[r2SCAN+rVV10 with HSE06 band edges] bilayer with lanthanum oxychloride on top of tungsten diselenide: electron barrier from the lower sheet into the upper = 1.34 eV
[r2SCAN+rVV10 with HSE06 band edges] bilayer with PtTeSe on top of ZrSeS: electron barrier from the lower sheet into the upper = 0.311 eV
[r2SCAN+rVV10 with HSE06 band edges] bilayer with Mo0.25W0.75Te2 on top of molybdenum diselenide: electron barrier from the lower sheet into the upper = 0.155 eV
[r2SCAN+rVV10 with HSE06 band edges] In2Se3-oct on MoTe2 (remark: unreliable, as it has next to no gap): electron barrier from the lower sheet into the upper = -1.15 eV
[r2SCAN+rVV10 with HSE06 band edges] WTeS on Mo0.75W0.25Se2: electron barrier from the lower sheet into the upper = -0.614 eV
[r2SCAN+rVV10 with HSE06 band edges] bilayer with Mo0.5W0.5S2 on top of PtSeTe: electron barrier from the lower sheet into the upper = -0.230 eV
[r2SCAN+rVV10 with HSE06 band edges] Mo0.25W0.75S2 on MoSe2: electron barrier from the lower sheet into the upper = -0.0926 eV
[r2SCAN+rVV10 with HSE06 band edges] bilayer with platinum dioxide on top of indium monoselenide: electron barrier from the lower sheet into the upper = -0.626 eV